Simulation summary

DFT-HSE06 predicts that MoCu2CaBa2O8 in P4/mmm, no. 123 has a calculated bandgap energy of 0.0 eV.
DFT-HSE06 gives PbCl2-type BaBrCl in Pnma a calculated bandgap energy of 6.0 eV.
DFT-r2SCAN predicts that CuIrGd in Imma, no. 74 has a calculated bandgap energy of 0.0 eV.
r2SCAN+rVV10 predicts that CsLuZnTeSe2 in Cmcm has a calculated bandgap energy of 2.2 eV.